DFT results

[HSE] OsGa3 in P42/mnm: computed energy band gap = 1.2 eV
[HSE] TaRh2B4 (tantalum rhodium boride) in Immm, #71 (remark: without LO-TO splitting): top zone-centre optical mode = 763 cm^-1